crystal; symmetry; system; lab value; functional; remark; result
Hf4NiAl; P4/mcc; neutral Hf vacancy, 24-atom cell, from the pure elements; -; r2SCAN+rVV10; -; ΔE_f 2.82 eV
Ti6Bi2N; No. 164; (0001)-oriented surface, 14.4 Å film; -; r2SCAN+rVV10+SOC; -; E_vac − E_F 4.01 eV
Ba3Si2As4; No. 15; (001)-oriented surface, 12.9 Å film; -; r2SCAN; -; calculated energy band gap 1.07 eV
KInO2; No. 194; (11-20)-oriented surface, 5.0 Å film; -; HSE06; -; "⟨d_NN⟩ 2.177 Å; geometric slab thickness excluding atomic radii 4.146 Å; closest atom–atom distance 1.989 Å"
Ta5Ru6Pt; No. 71; (001)-oriented surface, 12.7 Å film; -; MACE-MPA-0 (machine-learned potential); -; γ_surf 2.57 J/m²
In3NSb2; No. 119; -; -; r2SCAN+SOC; -; electronic density of states near the Fermi level (within about 0.4 eV) 0.202 states/eV per atom
KSb; P21/c; Sr substituting for K (next to 2 K and 7 Sb), 1 in 16; -; PBEsol; -; ΔE_sub -0.26 eV
kesterite Cu2ZnSnSe4; I-4; Li substituting for Cu (site 1 of 2), 1 in 8; undoped Cu2ZnSnSe4 (I-4): band gap = 1.04 eV; HISS; doubtful; calculated widest band gap in the vicinity of the Fermi level 1.558 eV
CaPd2Sn; P63/mmc; (10-10) surface, 3.9 Å film; -; vdW-DF-C09; doubtful; electronic density of states near the Fermi level (within about 0.2 eV) 0.632 states/eV per atom
Pb2ZnO2Cl2; C2/m; sheet, 2 layers; -; r2SCAN+rVV10; -; cleaving energy 0.40 J/m²
Ba4CoNi3Ga8; No. 8; -; -; HSE06; -; calculated energy band gap 0.00 eV
Sr2Ir4InSb3; P-4m2; neutral Ir vacancy (site 3 of 3), 40-atom cell, from the pure elements; -; HSE06; doubtful: it includes the strain energy of another functional's geometry; ΔE_f 0.56 eV